Calculated properties

DD-PBE0 run on O-vacancy defect in a-InGaZnO4 cooled at 3 K ps⁻¹, sample #3, 168 atoms (remark: a learned potential made the glass; not checked against measurements) finished: Ec − E(+2/0), lowest-energy site for each charge state = 0.23 eV